We ran r2SCAN+rVV10 on La3CBi [Pm-3m] and found that its magnetization M is 0.00 Bohr magnetons per atom. When LaSiBO5 [P21/c] is calculated with HSE06 hybrid DFT, the formation enthalpy is -3.11 eV/atom. We ran HSE06 hybrid DFT on Sr₂ZnS₃ [Pnma, #62] and found that its calculated Eg (direct) is 3.38 eV, its calculated SOC-corrected band gap is 3.36 eV, its density ρ is 3.93 g/cm3 and its decomposition energy (negative if stable) is 43 meV/atom. When Tm2Hf2O7 [P1] is calculated with HSE06 hybrid DFT (remark: 4f levels left out), the calculated Eg (direct) is 5.57 eV.